Calculated properties

GaIn3N4 (Pm), -1% biaxial strain in the (001) plane; DFT-PBE; maximum distance from N to its first-shell neighbors: 2.226 angstrom; (001) out-of-plane strain: 0.800 %
B2NP (#12), at 1.5 GPa; PBE+D3(BJ); maximum distance from N to its first-shell neighbors: 1.545 angstrom; dilatation ΔV/V: -4.301 %
Sc2AlN3 (#71), (001) biaxial strain, ε = -3%; DFT (r2SCAN); maximum distance from N to its first-shell neighbors: 2.249 angstrom; (001) out-of-plane strain: 1.441 %
Mg2GeSiN4 (#7), uniaxially strained by +1.2% along [100]; DFT-PBEsol; maximum distance from N to its first-shell neighbors: 2.123 angstrom; average lateral strain: -0.253 %
YSc3Al2N6 (#5), (001) biaxial strain, ε = -1%; DFT-PBE; maximum distance from N to its first-shell neighbors: 2.329 angstrom; (001) out-of-plane strain: 0.406 %
InAl2N3 (#8), (010) biaxial strain, ε = +2%; DFT-PBEsol; maximum distance from N to its first-shell neighbors: 2.181 angstrom; (010) out-of-plane strain: -1.276 %
Sc4In3N7 (#12), uniaxially strained by -2% along [010]; DFT-PBE; maximum distance from N to its first-shell neighbors: 2.378 angstrom; average lateral strain: 0.610 %
Sc3AlN4 (#47), (100) biaxial strain, ε = -0.75%; DFT (r2SCAN); maximum distance from N to its first-shell neighbors: 2.266 angstrom; (100) out-of-plane strain: 0.324 %